Computed values

RPBE ΔSCF on r2SCAN+rVV10 geometries predicts that a C atom (bonded to H and 2 C; one of 2 alike) of intact adsorbed PhSH on adsorbate-free Ru(0001) (surface concentration Γ = 0.99 nm⁻²) (remark: its lab check passed, but had no case like this; at best metastable, as a reacted form is lower) has a C 1s binding energy (referenced to the Fermi level, calibrated to one measured line) of 284.51 eV.
HSE06 gives Cu4CsS3 (P4/mmm, #123) (r2SCAN lattice parameters and atomic positions) a Fermi velocity averaged over the Fermi surface of 3.48 ×10⁵ m/s.
HSE06 ΔSCF on r2SCAN geometries gives an O atom (of a hydroxyl; neighbours Ga at 1.95 Å (which has 3 O), Zn at 2.26 Å (4 O), In at 2.35 Å (5 O); H at 1.022 Å; 1.02 Å from the defect) at interstitial H (charge -1; as a hydroxyl; nearest metals Zn at 2.3 Å, Ga at 2.3 Å, Zn at 2.6 Å, Zn at 2.7 Å and In at 2.7 Å) in a-In–Ga–Zn–O with cation ratio In:Ga:Zn = 4:2:3 (remark: a learned potential made the glass; metals trap two of the electrons, and in HSE06 such forms are almost never as stable as charge +1; without the cell's charged background, about 0.2 eV higher per unit of positive charge) an O 1s XPS binding energy shift vs. the mean over O atoms in the defect-free film of 0.68 eV.
r2SCAN+rVV10 gives the reaction Cu* + AlCl3(g) → [1 Al in Cu's place, with 1 Cl adsorbed]* + CuCl2(g) at a top Cu atom (originally bonded to 3 O) on clean CuO(111) surface (cell area 1.39 nm²) (remark: not checked against measurements; a lower magnetic state may exist; r2SCAN+rVV10 distorts this crystal's cell) a reaction energy ΔE of the surface conversion of -0.89 eV.
PBEsol on HSE06 geometries gives interstitial H in zinc-blende SiGe (F-43m) (an ordered alloy, charge 0, spin 1/2, about C3v symmetry, nucleus: Ge with 4 Si at 2.38 to 2.41 Å and 1 H at 2.69 Å, 3.86 Å from the atom with the most spin, mean of 3 alike) (remark: this charge is never the stable one; probably depends on the cell's size; sensitive to the k-mesh) a N↑ − N↓ in the atom's Voronoi cell of 0.013 electrons.
ωB97M-V/SMD//B3LYP-D4 with no outer waters predicts that [Zn(H2O)6]²⁺ + CN⁻ = [Zn(CN)(H2O)5]⁺ + H2O (aqueous) (ligand, in any protonation state: cyanide) (remark: this method missed its lab check; the method's mean absolute error on like measurements is 8.1 log units) has a binding constant expressed as log10 K at 25 °C of 10.2 and a ΔG° of reaction at 25 °C of -58.0 kJ/mol.
PBE0-D3(BJ)//ωB97X-D3(BJ) gives the gas-phase dissociation IrCl(NH2) → Ir(NH2) + Cl (remark: not checked against measurements; a ground state's spin is unsure) a D_0 of 3.92 eV.
HSE06 predicts that Pd on Si's site in beta-Si3N4 (P63/m) (net spin 3 μB at charge -1 and 2 μB at charge -2) (remark: the spin is unsure; such values missed their lab check) has an emission bandwidth at 0 K for electron capture by a center of charge -1 of 0.47 eV and a free-to-bound emission linewidth at 0 K (hole capture in charge state -2) of 0.48 eV.
PBEsol gives the perovskite modification of BaTiO3 ((110) film at +2% biaxial strain, space group Cm, pseudocubic axes a ≤ b, single domain at 0 K and fixed strain) (remark: the same calculation in r2SCAN+rVV10 missed its lab check; the cell is polar, so this may be a frozen ferroelectric's response) a mean zero-frequency dielectric permittivity ε(0) of 39.2, a static out-of-plane permittivity of 46.4, a static ε_r (E ∥ a) of 42.7, a static permittivity in the b direction of 42.6 and a static ε_r along c of 32.4.
ωB97X-D3(BJ) gives gaseous RhH(acac)(OH) (acac: acetylacetonate) a dipole moment of 4.37 D.
r2SCAN+rVV10 predicts that MgCp2 adsorbed on bare monoclinic ZrO2(-111) (associative (non-dissociative) adsorption at 0.75 nm⁻²) (remark: partly dissociated, with a bond stretched by over 18%) has an E_def(surface) of 1.37 eV, an adsorbate strain energy (distortion/interaction analysis) of 3.02 eV, an E_int between the deformed adsorbate and surface of -6.44 eV and a ΔE_c,nl on adsorption (nonlocal dispersion term) of -0.77 eV.
r2SCAN predicts that single N atom adsorbed on the fcc Cu(100) surface in each periodic cell (surface cell area 102 Å²) has a mean interatomic distance of bonded Cu–N pairs linking added atoms and substrate of 1.96 Å.
r2SCAN+rVV10 predicts that the band of the antisymmetric deformation of SiH3 bonded to Si (2 modes per cell) at the reacting site before the step SiH3* → SiH* + H2(g) (at two bonded surface atoms (Si-SiH3 and Si-H)) on H-terminated Si(110) (apart from the reaction site) (simulation cell of 1.3 nm²) (remark: not checked against measurements; this method's intensities are noisy on Si and Ge, and weak ones by twofold or more) has an infrared intensity per cell for polarization perpendicular to the surface of 2.7 km/mol.
r2SCAN predicts that silicon dangling bond with two Si neighbors and one O neighbor, near the interface between Si(001) and Al2O3 (0.6 Å into the Si from interface 1, the upper (001) face of Si against Al2O3, total charge +1, reaction: Si-H + H in a bond of the channel → bare Si + H2) (remark: one path at one site in one model; an end point may not be fully relaxed; the path dips below its end; the same calculation in HSE06 missed its lab check) has an energy of the final configuration relative to an isolated uncharged dangling bond, H2 in vacuum and a hole at the valence-band maximum of silicon of -0.10 eV.
PBEsol ΔSCF on r2SCAN geometries gives nitrogen on the carbon site neighboring a carbon monovacancy (N_C–V_C) in 4H-SiC (P63mc, #186) (4H polytype, charge -1, on the C site with 4 Si at 1.89 Å and the C site with 4 Si at 1.88 to 1.90 Å, atom: C with 4 Si at 1.84 to 1.89 Å, 3.2 Å from the defect) (remark: such values missed their lab check) a C 1s core-level shift relative to the same site in the perfect crystal of -0.63 eV and a C 1s core-level shift with respect to the site-averaged pristine bulk value of -0.60 eV.
PBE0-D3(BJ)//ωB97X-D3(BJ) predicts that the gas-phase dissociation Zn(EtCp) → Zn + EtCp (remark: not checked against measurements) has a D_0 of 0.60 eV.